Relaxed structures from a DFT study of interstitial B at the C core of the Frank partial of vacancy type in SiC (P63mc)

They can include metastable forms and reference structures, such as a clean host or a free molecule. Learned potentials proposed many of the starting structures, and made any amorphous part.

The defect in the dipole's cell (BC360Si360, charge -1), relaxed in r2SCAN:
721
Lattice="15.9459 -19.0004 0.0069 16.0182 19.0004 0.1043 0 0 12.3107" pbc="T T T"
C 17.718 -11.629 0.031
Si 19.478 -8.425 0.046
Si 15.993 -5.93 0.043
Si 12.584 -3.356 0.05
C 5.378 4.881 0.033
Si 21.265 -10.871 0.052
C 21.257 -8.989 0.053
Si 24.802 -8.031 0.068
C 19.487 -6.542 0.054
Si 21.243 -5.855 0.061
C 16.043 -4.061 0.063
C 21.258 -3.997 0.07
Si 17.809 -3.434 0.069
C 17.881 -1.565 0.087
C 12.749 -1.532 0.114
Si 11.061 -0.899 0.139
Si 16.149 -0.936 0.096
Si 21.356 -0.898 0.083
C 16.116 0.928 0.112
C 21.238 0.92 0.1
Si 14.39 1.545 0.133
Si 19.526 1.543 0.098
C 8.97 2.857 0.108
C 14.284 3.406 0.113
C 19.484 3.419 0.093
Si 10.739 3.75 0.119
Si 21.254 3.965 0.089
Si 16.031 4.054 0.101
C 10.683 5.602 0.096
Si 7.112 5.754 0.068
C 16.006 5.929 0.091
Si 12.459 6.376 0.093
Si 17.773 6.566 0.086
C 7.127 7.657 0.066
C 12.468 8.253 0.083
Si 10.661 8.687 0.079
Si 15.994 9.078 0.079
C 10.666 10.565 0.069
C 11.089 0.899 0.196
Si 9.309 1.048 0.174
B 7.542 -0.46 0.794
Si 8.002 -5.296 1.443
C 8.048 -3.415 1.358
C 16.774 -16.746 1.524
C 13.235 -14.035 1.533
Si 15.026 -13.485 1.544
C 9.733 -11.105 1.526
Si 13.288 -10.826 1.545
C 7.951 -8.401 1.499
Si 11.523 -8.163 1.532
C 11.535 -6.28 1.535
C 6.179 -5.688 1.486
Si 9.866 -3.071 1.543
C 2.643 -2.89 1.484
Si 4.473 -2.29 1.473
C 4.431 -0.327 1.53
Si 0.764 0.33 1.49
Si 2.643 2.895 1.529
C 18.611 -14.185 1.556
Si 20.39 -13.486 1.571
C 15.045 -11.566 1.556
C 20.398 -11.568 1.583
Si 18.604 -10.982 1.573
C 18.601 -9.088 1.58
C 13.274 -8.934 1.55
C 23.928 -8.743 1.605
Si 16.834 -8.452 1.572
Si 22.122 -8.295 1.596
C 16.852 -6.565 1.582
C 22.123 -6.432 1.6
Si 18.619 -5.93 1.593
Si 13.355 -5.843 1.566
Si 23.871 -5.699 1.605
C 18.654 -4.062 1.606
C 13.417 -3.994 1.594
C 23.848 -3.886 1.608
Si 15.202 -3.422 1.605
Si 20.407 -3.396 1.61
Si 25.492 -2.951 1.609
C 29.114 -2.933 1.608
C 15.296 -1.558 1.638
C 20.493 -1.543 1.622
Si 24.222 -1.066 1.608
Si 18.741 -0.932 1.627
C 30.89 -0.304 1.605
C 25.289 0.468 1.6
Si 27.183 0.527 1.609
C 18.673 0.928 1.639
Si 22.192 1.48 1.641
Si 16.952 1.56 1.648
C 6.301 2.411 1.609
C 27.371 2.523 1.62
Si 29.179 3.026 1.626
Si 8.027 3.328 1.645
C 22.094 3.349 1.627
C 16.887 3.438 1.64
Si 23.881 3.78 1.618
Si 18.643 4.048 1.632
C 8.021 5.224 1.619
C 23.933 5.64 1.619
C 13.366 5.838 1.634
C 18.638 5.929 1.625
Si 25.753 5.991 1.627
Si 9.774 6.103 1.631
Si 15.126 6.535 1.629
Si 20.419 6.493 1.622
C 9.797 7.983 1.62
Si 7.983 8.385 1.605
C 15.122 8.422 1.62
C 20.418 8.383 1.615
Si 23.995 8.704 1.615
Si 13.33 8.944 1.62
Si 18.659 9.071 1.615
C 13.321 10.842 1.611
C 18.646 10.975 1.607
Si 11.512 11.308 1.607
Si 22.206 11.396 1.604
Si 16.863 11.633 1.609
C 11.499 13.22 1.603
C 16.85 13.559 1.603
Si 13.218 14.095 1.604
Si 18.646 14.178 1.596
Si 14.968 16.758 1.598
C 10.039 -1.232 1.684
Si 13.578 -0.925 1.66
C 13.566 0.918 1.684
Si 11.836 1.498 1.729
C 11.667 3.312 1.666
Si 13.407 3.987 1.652
C 8.858 -0.181 1.805
Si 6.047 0.537 2.07
C 7.441 -0.849 2.176
Si 7.218 -2.643 2.859
Si 8.857 -7.878 3.04
C 8.851 -5.982 3.011
Si 5.319 -4.963 3.023
C 5.363 -2.992 3
C 1.652 -0.319 3.038
C 14.038 -16.69 3.059
Si 15.857 -16.092 3.066
C 15.911 -14.166 3.082
Si 17.702 -13.541 3.096
Si 12.379 -13.301 3.072
C 17.718 -11.625 3.109
C 12.389 -11.385 3.081
Si 15.941 -10.964 3.099
Si 21.261 -10.867 3.132
Si 10.639 -10.583 3.068
C 15.941 -9.071 3.106
C 21.255 -8.986 3.131
C 10.609 -8.69 3.067
Si 14.184 -8.37 3.094
Si 19.476 -8.423 3.124
Si 24.802 -8.03 3.146
C 14.207 -6.493 3.105
C 19.487 -6.541 3.131
C 24.804 -6.165 3.144
Si 15.993 -5.929 3.122
Si 21.243 -5.855 3.139
Si 10.679 -5.598 3.073
Si 26.522 -5.25 3.148
C 16.042 -4.061 3.142
C 21.259 -3.997 3.147
C 10.731 -3.732 3.099
Si 12.572 -3.353 3.133
Si 17.808 -3.433 3.147
Si 22.998 -3.303 3.147
C 26.494 -3.328 3.148
Si 28.157 -2.323 3.147
C 23.156 -1.418 3.149
C 28.074 -0.271 3.148
Si 3.44 0.321 3.054
Si 24.45 1.26 3.135
C 3.551 2.267 3.078
Si 5.338 3.042 3.131
C 5.35 4.948 3.124
C 7.126 7.667 3.144
C 10.665 10.566 3.146
C 21.307 10.838 3.145
C 15.977 10.981 3.149
Si 14.176 11.555 3.149
Si 19.542 11.58 3.145
C 14.15 13.494 3.143
C 19.535 13.508 3.136
Si 15.928 14.188 3.141
C 15.9 16.115 3.136
Si 17.713 16.752 3.129
C 17.88 -1.564 3.166
C 12.711 -1.525 3.197
Si 11.007 -0.9 3.241
Si 16.147 -0.935 3.177
Si 21.357 -0.897 3.161
Si 29.945 0.354 3.15
C 16.113 0.929 3.191
C 21.239 0.92 3.178
Si 14.386 1.546 3.213
Si 19.528 1.544 3.176
C 8.957 2.849 3.187
C 24.708 3.1 3.155
Si 26.538 3.316 3.16
C 14.285 3.406 3.19
C 19.485 3.419 3.171
Si 10.722 3.742 3.198
Si 21.255 3.965 3.166
Si 16.031 4.054 3.179
C 26.605 5.248 3.167
C 10.678 5.599 3.174
Si 7.108 5.771 3.152
C 21.275 5.839 3.161
C 16.006 5.929 3.168
Si 23.076 6.312 3.158
Si 12.455 6.374 3.172
Si 17.773 6.566 3.163
C 23.077 8.194 3.154
C 12.467 8.252 3.161
C 17.768 8.462 3.155
Si 10.661 8.688 3.157
Si 21.323 8.941 3.153
Si 15.993 9.077 3.157
C 11.011 0.893 3.267
Si 9.195 0.997 3.334
C 8.016 -3.357 4.449
Si 6.049 0.471 4.449
Si 7.985 -5.262 4.529
Si 4.438 -2.288 4.548
C 16.76 -16.744 4.608
C 18.603 -14.177 4.64
C 13.235 -14.035 4.611
Si 15.025 -13.484 4.623
C 15.045 -11.566 4.634
C 9.733 -11.105 4.604
Si 13.287 -10.826 4.623
C 13.273 -8.933 4.628
C 7.948 -8.4 4.58
Si 16.833 -8.45 4.65
Si 11.522 -8.16 4.611
C 11.534 -6.277 4.614
Si 13.353 -5.841 4.644
C 6.173 -5.683 4.563
Si 9.835 -3.038 4.633
C 2.621 -2.899 4.558
C 4.333 -0.336 4.586
Si 0.735 0.33 4.586
Si 2.625 2.904 4.62
Si 20.378 -13.465 4.67
C 20.394 -11.555 4.672
Si 18.6 -10.976 4.655
C 18.599 -9.084 4.659
C 23.928 -8.741 4.684
Si 22.122 -8.294 4.675
C 16.852 -6.565 4.66
C 22.123 -6.432 4.678
Si 18.619 -5.93 4.671
Si 23.871 -5.699 4.683
C 18.655 -4.062 4.684
C 13.413 -3.991 4.671
C 23.848 -3.886 4.686
Si 15.198 -3.42 4.683
Si 20.408 -3.396 4.687
Si 25.492 -2.951 4.687
C 29.11 -2.935 4.687
C 15.285 -1.556 4.713
C 20.494 -1.543 4.699
Si 24.222 -1.066 4.686
Si 13.562 -0.923 4.735
Si 18.743 -0.931 4.703
C 30.873 -0.305 4.692
C 25.289 0.468 4.678
Si 27.182 0.527 4.688
C 18.675 0.929 4.715
Si 22.193 1.48 4.72
Si 16.954 1.561 4.724
C 6.265 2.427 4.666
C 27.371 2.523 4.699
Si 29.178 3.025 4.705
Si 8.009 3.326 4.717
C 11.664 3.308 4.736
C 22.094 3.349 4.705
C 16.888 3.439 4.717
Si 23.881 3.78 4.695
Si 13.403 3.985 4.726
Si 18.644 4.049 4.71
C 8.018 5.227 4.696
C 23.934 5.639 4.697
C 13.364 5.836 4.711
C 18.638 5.929 4.703
Si 25.753 5.991 4.705
Si 9.771 6.103 4.709
Si 15.124 6.534 4.706
Si 20.419 6.493 4.7
C 9.797 7.983 4.697
Si 7.983 8.387 4.686
C 15.122 8.422 4.697
C 20.417 8.383 4.693
Si 23.994 8.705 4.694
Si 13.329 8.943 4.698
Si 18.658 9.07 4.693
C 13.32 10.842 4.689
C 18.645 10.975 4.685
Si 11.511 11.307 4.685
Si 22.206 11.4 4.683
Si 16.86 11.631 4.687
C 11.497 13.219 4.681
C 16.844 13.555 4.68
Si 13.216 14.093 4.682
Si 18.638 14.173 4.674
Si 14.961 16.756 4.679
C 9.951 -1.2 4.792
C 13.546 0.92 4.752
Si 11.804 1.491 4.796
C 8.733 -0.083 4.939
C 7.268 -0.557 5.43
Si 7.173 -2.497 5.909
C 14.035 -16.69 6.141
Si 10.637 -10.581 6.145
C 10.606 -8.686 6.144
Si 8.854 -7.869 6.116
C 8.845 -5.966 6.085
Si 10.675 -5.588 6.148
Si 5.319 -4.949 6.096
C 5.347 -2.989 6.065
C 1.66 -0.317 6.121
Si 3.464 0.324 6.118
Si 15.852 -16.091 6.15
C 15.908 -14.165 6.163
Si 17.698 -13.54 6.18
Si 12.379 -13.3 6.151
C 17.716 -11.624 6.19
C 12.388 -11.384 6.159
Si 15.94 -10.964 6.178
Si 21.261 -10.865 6.215
C 15.941 -9.07 6.184
C 21.256 -8.985 6.212
Si 14.185 -8.369 6.172
Si 19.477 -8.423 6.202
Si 24.802 -8.03 6.224
C 14.208 -6.493 6.181
C 19.488 -6.541 6.209
C 24.804 -6.165 6.223
Si 15.993 -5.929 6.198
Si 21.244 -5.855 6.217
Si 26.522 -5.251 6.226
C 16.044 -4.061 6.217
C 21.259 -3.997 6.225
C 10.723 -3.721 6.172
Si 17.809 -3.433 6.223
Si 12.565 -3.347 6.208
Si 22.998 -3.303 6.225
C 26.494 -3.328 6.226
Si 28.157 -2.323 6.227
C 17.88 -1.564 6.24
C 23.156 -1.418 6.227
Si 16.147 -0.934 6.248
Si 21.358 -0.897 6.238
C 28.071 -0.272 6.23
Si 29.94 0.354 6.235
Si 24.45 1.26 6.213
C 3.546 2.264 6.154
Si 5.345 2.996 6.191
C 24.707 3.099 6.233
Si 26.538 3.316 6.239
C 19.485 3.419 6.248
Si 21.255 3.965 6.244
C 5.353 4.927 6.204
C 26.605 5.248 6.245
C 10.68 5.599 6.249
Si 7.106 5.765 6.231
C 21.275 5.839 6.239
C 16.006 5.929 6.245
Si 23.076 6.311 6.235
Si 12.455 6.374 6.248
Si 17.772 6.566 6.241
C 7.125 7.665 6.224
C 23.076 8.193 6.232
C 12.467 8.252 6.238
C 17.768 8.462 6.233
Si 10.661 8.687 6.235
Si 21.323 8.943 6.231
Si 15.993 9.076 6.234
C 10.665 10.565 6.225
C 21.307 10.841 6.223
C 15.976 10.981 6.227
Si 14.176 11.554 6.227
Si 19.543 11.582 6.222
C 14.149 13.493 6.221
C 19.535 13.509 6.212
Si 15.927 14.187 6.219
C 15.899 16.115 6.216
Si 17.711 16.754 6.209
C 12.696 -1.519 6.271
Si 10.985 -0.886 6.312
C 16.111 0.93 6.261
C 21.239 0.92 6.255
Si 14.383 1.547 6.28
Si 19.528 1.544 6.253
C 8.964 2.853 6.255
C 14.285 3.407 6.264
Si 10.722 3.74 6.269
Si 16.03 4.054 6.255
C 11.015 0.904 6.354
Si 9.191 0.998 6.421
Si 6.274 0.288 7.401
C 8.007 -3.312 7.51
C 6.174 -5.675 7.637
Si 7.98 -5.232 7.596
C 2.63 -2.897 7.635
Si 4.453 -2.298 7.609
C 4.45 -0.341 7.585
C 16.766 -16.745 7.689
C 18.606 -14.183 7.72
C 13.233 -14.034 7.69
Si 15.024 -13.484 7.702
Si 20.386 -13.484 7.746
C 15.044 -11.566 7.713
C 9.732 -11.104 7.681
Si 18.603 -10.981 7.734
Si 13.286 -10.825 7.701
C 18.601 -9.087 7.737
C 13.273 -8.933 7.705
Si 16.834 -8.451 7.727
C 7.947 -8.399 7.654
Si 11.522 -8.159 7.686
C 16.853 -6.565 7.737
C 11.535 -6.277 7.686
Si 18.619 -5.93 7.748
Si 13.354 -5.841 7.717
C 13.416 -3.992 7.741
Si 9.833 -3.026 7.708
Si 0.754 0.329 7.665
C 6.317 2.319 7.679
Si 2.634 2.897 7.693
C 20.396 -11.566 7.752
C 23.928 -8.743 7.762
Si 22.123 -8.294 7.753
C 22.124 -6.432 7.756
Si 23.871 -5.698 7.761
C 18.655 -4.062 7.76
C 23.848 -3.886 7.764
Si 15.201 -3.42 7.756
Si 20.408 -3.396 7.765
Si 25.492 -2.951 7.766
C 29.112 -2.934 7.766
C 15.293 -1.557 7.783
C 20.494 -1.543 7.775
Si 24.221 -1.066 7.764
Si 13.573 -0.921 7.8
Si 18.742 -0.931 7.779
C 30.883 -0.305 7.774
C 25.288 0.468 7.757
Si 27.181 0.526 7.768
C 13.563 0.922 7.824
C 18.673 0.928 7.791
Si 22.192 1.48 7.798
Si 16.952 1.561 7.798
C 27.37 2.523 7.778
Si 29.177 3.026 7.785
Si 8.025 3.31 7.777
C 11.67 3.314 7.81
C 22.093 3.349 7.783
C 16.887 3.439 7.793
Si 23.881 3.78 7.773
Si 13.406 3.987 7.802
Si 18.643 4.048 7.787
C 8.022 5.218 7.771
C 23.933 5.639 7.774
C 13.367 5.838 7.788
C 18.637 5.929 7.78
Si 25.752 5.991 7.783
Si 9.774 6.099 7.784
Si 15.125 6.535 7.783
Si 20.419 6.493 7.777
C 9.797 7.98 7.775
Si 7.984 8.383 7.763
C 15.122 8.422 7.775
C 20.417 8.384 7.77
Si 23.993 8.706 7.77
Si 13.33 8.943 7.775
Si 18.658 9.071 7.77
C 13.321 10.842 7.767
C 18.645 10.975 7.763
Si 11.512 11.307 7.763
Si 22.208 11.405 7.758
Si 16.861 11.632 7.764
C 11.498 13.219 7.759
C 16.846 13.556 7.758
Si 13.217 14.094 7.76
Si 18.642 14.174 7.751
Si 14.966 16.757 7.759
C 9.968 -1.194 7.882
Si 11.828 1.499 7.863
C 8.766 -0.084 8.059
C 7.297 -0.563 8.674
Si 7.196 -2.518 9.011
C 8.851 -5.971 9.148
C 5.36 -2.996 9.143
C 14.038 -16.689 9.219
Si 15.858 -16.092 9.227
C 15.909 -14.166 9.241
Si 12.378 -13.3 9.228
C 12.388 -11.384 9.236
Si 10.638 -10.582 9.222
C 10.608 -8.687 9.22
Si 14.185 -8.37 9.248
Si 8.856 -7.871 9.187
Si 10.68 -5.592 9.218
Si 5.323 -4.952 9.174
C 10.736 -3.727 9.238
C 1.717 -0.319 9.185
Si 3.552 0.318 9.165
C 3.575 2.248 9.22
Si 5.384 2.926 9.236
Si 17.701 -13.545 9.256
C 17.716 -11.628 9.268
Si 15.941 -10.965 9.255
Si 21.264 -10.871 9.291
C 15.942 -9.071 9.261
C 21.257 -8.989 9.289
Si 19.478 -8.425 9.28
Si 24.802 -8.031 9.302
C 14.209 -6.493 9.257
C 19.488 -6.542 9.287
C 24.805 -6.165 9.301
Si 15.994 -5.929 9.275
Si 21.244 -5.855 9.295
Si 26.523 -5.25 9.304
C 16.044 -4.061 9.293
C 21.259 -3.997 9.303
Si 12.577 -3.35 9.279
Si 17.809 -3.434 9.3
Si 22.997 -3.302 9.302
C 26.495 -3.328 9.305
Si 28.159 -2.322 9.306
C 17.882 -1.565 9.316
C 12.734 -1.526 9.34
C 23.155 -1.418 9.305
Si 16.15 -0.935 9.323
Si 21.356 -0.897 9.316
C 28.075 -0.271 9.308
Si 29.949 0.355 9.313
C 16.116 0.929 9.339
C 21.237 0.92 9.333
Si 24.448 1.261 9.291
Si 19.526 1.543 9.33
C 8.981 2.851 9.332
C 24.706 3.1 9.31
Si 26.537 3.316 9.317
C 14.285 3.407 9.343
C 19.484 3.419 9.326
Si 10.732 3.742 9.344
Si 21.254 3.965 9.322
Si 16.031 4.054 9.333
C 5.375 4.883 9.267
C 26.605 5.248 9.323
C 10.684 5.599 9.327
Si 7.112 5.753 9.303
C 21.274 5.839 9.316
C 16.006 5.929 9.323
Si 23.075 6.311 9.313
Si 12.458 6.375 9.325
Si 17.773 6.566 9.319
C 7.127 7.657 9.3
C 23.076 8.193 9.308
C 12.468 8.252 9.316
C 17.768 8.462 9.311
Si 10.661 8.686 9.312
Si 21.324 8.943 9.307
Si 15.994 9.077 9.312
C 10.666 10.565 9.302
C 21.308 10.842 9.299
C 15.977 10.982 9.305
Si 14.177 11.556 9.304
Si 19.544 11.583 9.3
C 14.152 13.496 9.299
C 19.538 13.509 9.29
Si 15.932 14.19 9.297
C 15.91 16.119 9.294
Si 17.729 16.754 9.285
Si 11.04 -0.886 9.37
C 11.065 0.907 9.423
Si 14.391 1.547 9.356
Si 9.255 1.006 9.479
Si 6.359 0.25 10.474
C 8.046 -3.371 10.576
C 7.95 -8.401 10.729
C 6.181 -5.679 10.716
Si 7.998 -5.268 10.668
C 2.644 -2.895 10.715
Si 4.474 -2.303 10.686
C 4.52 -0.35 10.671
Si 0.786 0.329 10.733
C 16.781 -16.747 10.761
C 18.614 -14.192 10.792
C 13.234 -14.034 10.767
Si 15.024 -13.484 10.778
Si 20.398 -13.505 10.812
C 15.044 -11.566 10.79
C 20.401 -11.58 10.822
C 9.733 -11.105 10.759
Si 18.607 -10.986 10.809
Si 13.287 -10.826 10.778
C 18.603 -9.091 10.814
C 13.274 -8.933 10.782
C 23.929 -8.745 10.839
Si 16.835 -8.453 10.804
Si 22.124 -8.295 10.83
Si 11.523 -8.162 10.762
C 16.852 -6.566 10.815
C 22.124 -6.433 10.834
C 11.537 -6.28 10.761
Si 18.619 -5.93 10.826
Si 13.356 -5.843 10.794
Si 23.871 -5.698 10.838
C 18.654 -4.062 10.839
C 13.42 -3.994 10.819
C 23.848 -3.886 10.841
Si 15.204 -3.422 10.834
Si 20.407 -3.396 10.843
Si 9.867 -3.042 10.774
Si 25.491 -2.95 10.843
C 29.117 -2.932 10.843
Si 24.221 -1.066 10.842
C 30.902 -0.303 10.846
C 25.288 0.468 10.834
Si 27.181 0.527 10.844
C 6.349 2.287 10.768
Si 2.652 2.888 10.763
Si 8.031 3.308 10.848
C 8.025 5.213 10.849
Si 7.984 8.381 10.839
C 20.418 8.384 10.847
Si 23.994 8.705 10.846
Si 18.659 9.071 10.848
C 13.321 10.843 10.844
C 18.647 10.976 10.841
Si 11.513 11.308 10.841
Si 22.209 11.401 10.836
Si 16.863 11.633 10.842
C 11.5 13.22 10.836
C 16.851 13.558 10.836
Si 13.22 14.096 10.838
Si 18.647 14.176 10.828
Si 14.974 16.76 10.834
C 15.302 -1.559 10.863
C 20.492 -1.543 10.854
C 10.06 -1.211 10.93
Si 13.586 -0.925 10.879
Si 18.741 -0.932 10.858
C 13.579 0.918 10.906
C 18.673 0.928 10.87
Si 11.853 1.501 10.939
Si 22.191 1.48 10.875
Si 16.951 1.559 10.878
C 27.37 2.523 10.855
Si 29.178 3.026 10.861
C 11.672 3.314 10.894
C 22.093 3.349 10.861
C 16.886 3.438 10.872
Si 23.88 3.78 10.851
Si 13.41 3.988 10.882
Si 18.642 4.048 10.865
C 23.933 5.639 10.852
C 13.367 5.839 10.867
C 18.637 5.929 10.858
Si 25.752 5.991 10.86
Si 9.776 6.098 10.861
Si 15.126 6.536 10.862
Si 20.419 6.493 10.854
C 9.798 7.98 10.852
C 15.123 8.423 10.853
Si 13.331 8.944 10.853
C 8.9 -0.116 11.064
C 7.515 -0.664 11.612
Si 7.235 -2.634 12.073
C 8.858 -5.988 12.229
C 5.379 -2.985 12.228
C 14.041 -16.689 12.292
Si 15.861 -16.093 12.299
C 15.911 -14.167 12.315
Si 17.703 -13.546 12.328
Si 12.379 -13.3 12.305
C 12.389 -11.385 12.314
Si 15.942 -10.965 12.331
Si 10.639 -10.584 12.3
C 15.942 -9.071 12.339
C 10.611 -8.691 12.298
Si 14.185 -8.37 12.326
Si 8.859 -7.881 12.265
C 14.207 -6.493 12.336
Si 10.685 -5.602 12.297
Si 5.328 -4.959 12.256
C 10.745 -3.738 12.318
C 1.735 -0.316 12.262
Si 3.583 0.324 12.257
C 3.587 2.249 12.301
Si 5.391 2.921 12.32
C 24.805 -6.165 12.377
Si 26.523 -5.25 12.381
Si 22.997 -3.302 12.38
C 26.495 -3.327 12.381
Si 28.159 -2.322 12.381
C 23.155 -1.418 12.382
C 28.077 -0.27 12.381
Si 29.951 0.355 12.383
Si 24.449 1.261 12.369
C 24.707 3.1 12.388
Si 26.537 3.316 12.394
C 26.605 5.249 12.4
C 21.275 5.839 12.394
Si 23.076 6.312 12.39
C 23.077 8.194 12.386
C 17.768 8.462 12.389
Si 21.324 8.941 12.385
C 21.308 10.839 12.376
C 15.978 10.983 12.382
Si 14.177 11.556 12.382
Si 19.545 11.582 12.378
C 14.154 13.497 12.377
C 19.541 13.512 12.369
Si 15.934 14.192 12.374
C 15.914 16.121 12.371
Si 17.736 16.758 12.361
